We ran r2SCAN+D3(BJ)-ATM on Zn2CdInGa2 (space group P4mm) (remark: doubtful) and found that its mixing energy relative to ZnInGa and ZnCdGa in the P4/nmm structure is 3.867 meV atom⁻¹.